Within r2SCAN molecular dynamics, the recoil ejection of HfF from the surface of monoclinic HfO2(-111) after fluorination to a coverage of 18.3 F/nm² (single-trajectory MD, 13.84 eV recoil of the whole HfF group along the outward surface normal, 3 Hf-O and 4 Hf-F bonds to the surface, Hf 1.78 Å below the highest atom, 1.31 nm² cell, 0 K) is found to have a gain in potential energy (at 139.85 fs) of 8.25 eV, a gain in potential energy (at 166.85 fs) of 8.60 eV, a gain in potential energy (at 196.85 fs) of 8.49 eV and a gain in potential energy (at 229.85 fs) of 8.82 eV.
The ligand transfer F* + WCl6 → Cl* + WFCl5, which hands Cl to a top Si atom (originally bonded to 3 O and 1 F) on (101) surface of α-cristobalite SiO2 with 4.9 F/nm² (A = 1.63 nm² per surface cell) was studied in r2SCAN+rVV10, where its length of the new Cl-Si bond in the product equals 2.01 Å.
missing O atom near the interface of a HfSiO4 film on Si(001) (0.7 Å into amorphous HfSiO4 from interface 2, the lower Si(001) face against HfSiO4, site bonded to 2 Hf + 1 Si) was studied in r²SCAN (remark: one site in one model; not converged with the cell's size; a lower structure may be missing; the same calculation in HSE06 missed its lab check), where its effective correlation energy U (charge +1) equals -0.24 eV.
Within rev-vdW-DF2, the surface reaction CH3CH2OH_ads → CH3CHOH_ads + H_ads on single-crystal Pt(111) (remark: not checked against measurements) is found to have a reaction energy (each species adsorbed separately) of -0.29 eV.